formula; symmetry; case; functional; remark; result
Ag3Cu2(110); I4/mmm, #139; 7.9 Å thick; HSE06; -; density of states within about 0.2 eV of the Fermi level 0.217 states/eV per atom
TbNiSb2(100); P4/nmm, #129; 6.4 Å thick; PBEsol; -; "density of states within about 0.2 eV of the Fermi level 2.322 states/eV per atom; spin polarisation near the Fermi level -68.43 %; largest spin moment on one atom 5.846 μB"
YScAu2Ga2; -; (11-20) slab, roughly 9 Å in thickness, outermost Au sites occupied by Cu; rev-vdW-DF2; -; density of states within about 0.2 eV of the Fermi level 0.682 states/eV per atom
CrMnAl2(110); P4mm, #99; 10.2 Å thick; HSE06; -; density of states within about 0.2 eV of the Fermi level 0.323 states/eV per atom
YGa3(111); Pm-3m, #221; 9.7 Å thick; PBEsol; -; density of states within about 0.2 eV of the Fermi level 0.386 states/eV per atom
YScSe2(10-10); P-3m1, #164; 9.9 Å thick; r2SCAN; doubtful; density of states within about 0.2 eV of the Fermi level 0.664 states/eV per atom
AgSO4 (silver(II) sulphate); I-4, #82; (100)-oriented surface, 11.7 Å thick; HSE06; -; density of states within about 0.2 eV of the Fermi level 0.419 states/eV per atom
CaCoNiGe2; I-4m2; (100) surface, 7.9 Å film; HSE06; -; "density of states within about 0.2 eV of the Fermi level 0.326 states/eV per atom; spin polarisation near the Fermi level 35.59 %; largest spin moment on one atom 1.786 μB"
Ca2Ag; -; (10-10) slab, slab thickness of about 7 Å; HSEsol; -; density of states within about 0.2 eV of the Fermi level 0.726 states/eV per atom
InSn5(010); Cmmm, #65; 7.2 Å thick; PBEsol; doubtful; density of states within about 0.2 eV of the Fermi level 0.616 states/eV per atom
TaSn4S5Se5; Cm, #8; freestanding sheet, 1 monolayer; HSE06+D3(BJ); -; density of states within about 0.2 eV of the Fermi level 0.091 states/eV per atom
SrLaAgIn; -; (110) slab, roughly 8 Å in thickness, outermost In sites occupied by Ga; PBEsol; -; density of states within about 0.2 eV of the Fermi level 0.789 states/eV per atom
Zr2Pd3NiAl2(11-20); P3m1, #156; 4.2 Å thick; SOGGA; -; density of states within about 0.2 eV of the Fermi level 0.834 states/eV per atom
Ru4CoAl5(110); P4/mmm, #123; 8.3 Å thick; PBEsol; -; density of states within about 0.2 eV of the Fermi level 0.994 states/eV per atom
Al2B2N3As(010); Cm, #8; 4.0 Å thick; PBEsol; doubtful: a label or description may not fit the structure that was computed; density of states within about 0.2 eV of the Fermi level 0.280 states/eV per atom
Au4Cu2Zn3; -; (001) film, about 12 Å thick (on the ordered crystal's own axes), with Ag for the outermost Au; HISS; -; density of states within about 0.2 eV of the Fermi level 0.220 states/eV per atom
TaNb2Ge6(001); C222, #21; 6.7 Å thick; HSE06; -; density of states within about 0.2 eV of the Fermi level 0.666 states/eV per atom
BaRh2In; P63/mmc; (10-10) surface, 4.0 Å film; BEEF-vdW; doubtful; density of states within about 0.2 eV of the Fermi level 1.300 states/eV per atom
FePt2Au; -; (11-20) film, about 8 Å thick, with Cu for the outermost Au; r2SCAN; -; "density of states within about 0.2 eV of the Fermi level 0.610 states/eV per atom; spin polarisation near the Fermi level -54.45 %; largest spin moment on one atom 3.380 μB"
MnGeSe4; P2/m, #10; freestanding sheet, number of layers: 2; r2SCAN+rVV10; -; "density of states within about 0.2 eV of the Fermi level 0.191 states/eV per atom; spin polarisation near the Fermi level 6.22 %; largest spin moment on one atom 3.205 μB"
LaAuAs; -; (11-20) slab, ~9 Å thick, indexed on the ordered crystal's axes, outermost Au replaced by Ni; WC; -; density of states within about 0.2 eV of the Fermi level 0.501 states/eV per atom
Sr6N2OF3(010); C2/m, #12; 11.1 Å thick; r2SCAN; doubtful: the average over energy may be far from the value at the Fermi level itself, and can even change the other way; density of states within about 0.2 eV of the Fermi level 0.182 states/eV per atom
Pd2Au6Al; -; (100) slab, ~14 Å thick, indexed on the ordered crystal's axes, outermost Au replaced by Ag; vdW-DF3-opt2; -; density of states within about 0.2 eV of the Fermi level 0.329 states/eV per atom
MgYAu2(110); P4/mmm, #123; 7.2 Å thick; LDA; -; density of states within about 0.2 eV of the Fermi level 0.578 states/eV per atom
SrRhZnIn(11-20); R3m, #160; 6.6 Å thick; HSE06; -; density of states within about 0.2 eV of the Fermi level 0.517 states/eV per atom
Fe3Ga2(10-11); R-3m, #166; 4.2 Å thick; r2SCAN; -; "density of states within about 0.2 eV of the Fermi level 0.537 states/eV per atom; largest spin moment on one atom 3.020 μB"
LaNi2Ga; -; (10-10) slab, thickness ≈ 11 Å, indices referred to the ordered cell; PBEsol; doubtful; density of states within about 0.2 eV of the Fermi level 0.730 states/eV per atom
2H-vanadium(IV) selenide; P63/mmc, #194; freestanding sheet, number of layers: 2; LDA (VWN); -; "density of states within about 0.2 eV of the Fermi level 0.427 states/eV per atom; spin polarisation near the Fermi level -29.28 %; largest spin moment on one atom 0.853 μB"
TiTe4(110); P4/mcc, #124; 13.7 Å thick; r2SCAN; -; density of states within about 0.2 eV of the Fermi level 0.285 states/eV per atom
CrB-type YGe(110); -; 3.9 Å thick; mBEEF; -; density of states within about 0.2 eV of the Fermi level 1.105 states/eV per atom
Pd2Au3Sn2; C2/m, #12; -; HSE06; -; density of states within about 0.2 eV of the Fermi level 0.236 states/eV per atom
Rh2B; Pnnm; (001) surface, 4.7 Å film; r2SCAN; -; density of states within about 0.2 eV of the Fermi level 1.419 states/eV per atom